WC predicts that Br6Cs2MnSr (P-3m1, trigonal) has a largest on-site spin moment of 4.508 μB.